Computed values

r2SCAN run on TiV4Mn (space group C2/m, #12) finished: largest sphere-integrated spin magnetisation = 2.36 μ_B
r2SCAN+rVV10 run on CsK2Au3P2 (space group R-3m, #166) finished: energy above the convex hull = 0.0 meV atom⁻¹, cohesive energy (E_coh) = 3.22 eV per atom, ρ = 6.61 g/cc, E_form (SOC) = -0.574 eV per atom
r2SCAN run on AgSeO4 (space group P-1, #2) finished: stiffness matrix element C44 = 35.8 GPa, stiffness matrix element C55 = 18.6 GPa, stiffness matrix element C66 = 14.7 GPa, stiffness matrix element C14 = -17.1 GPa, stiffness matrix element C15 = -5.0 GPa, stiffness matrix element C16 = 8.7 GPa
r2SCAN+rVV10 run on KZn(O2)Cl3 (space group P21/c) finished: mean Bader effective charge QB of K = 0.87 e, mean Bader effective charge QB of Zn = 1.16 e, mean Bader effective charge QB of Cl = -0.67 e, mean Bader effective charge QB of O = -0.01 e
r2SCAN+rVV10 run on CoOs(NH3)6(SCN)6 (space group P-1, #2) finished: mean local plus induced spin moment per Os atom = 1 μ_B
r2SCAN run on Mn4Pt15Zn (space group P4/mmm) finished: mean Bader effective charge QB of Mn = 1.13 e, mean Bader effective charge QB of Pt = -0.35 e, mean Bader effective charge QB of Zn = 0.80 e
r2SCAN run on CuAgAuAl (space group F-43m) finished: number of 3p electrons per aluminum atom in filled states = 2.7, barycentre of the filled part of the Al 3p band referenced to the Fermi energy = -4.05 eV
r2SCAN+rVV10 run on C22H17P (space group P21, #4) finished: average volume per atom = 9.5 A^3/atom
r2SCAN run on Sr2PtCu2 (space group Immm, #71) finished: mean Bader effective charge QB of Sr = 1.28 e, mean Bader effective charge QB of Pt = -1.54 e, mean Bader effective charge QB of Cu = -0.52 e
r2SCAN run on La2ZrIrP2O2 (space group P-4m2, #115) finished: bare plasma frequency ωpl = 2.61 eV, root-mean-square Fermi velocity = 5.22 ×10⁵ m/s, ρ0 × λ = 38.6 ×10⁻¹⁶ Ω m², minimum plasma frequency = 0.37 eV, highest plasma frequency ωp in any direction = 3.18 eV, ρλ product along the best axis = 26.0 ×10⁻¹⁶ Ω m²
r2SCAN run on Ca4Rh2Zn3 (space group C2/m, #12) finished: mean Bader effective charge QB of Ca = 1.22 e, mean Bader effective charge QB of Rh = -1.55 e, mean Bader effective charge QB of Zn = -0.59 e
r2SCAN run on YGaAl2 (space group Cmcm) finished: resistivity × MFP, worst axis = 16.8 ×10⁻¹⁶ Ω m²